Within HSE06 hybrid DFT, the (110) surface of RuPdZnGa in F-43m (6.4 Å film) is found to have a DOS near EF (about ±0.2 eV) of 0.393 states/eV per atom.